Computed values

Within PBEsol, a (11-20) slab of rhombohedral ordered Ba2Si0.5Ge0.5 (R-3m) (8.3 Å film) is found to have a surface energy of 0.51 J/m².